Calculated properties

| crystal | space group | system | theory | result |
|---|---|---|---|---|
| ScAlCO | No. 186 | uniaxial [1-100] strain of -1.6% | r²SCAN | energy difference ΔE with respect to the unstrained lattice 3.214 meV/atom; longitudinal stress in uniaxial tension (+) or compression (−) -5.359 GPa |
| GaAl3Sb4 | P-4m2 | - | SCAN | orientationally averaged effective hole mass (harmonic average) 0.149 m₀ |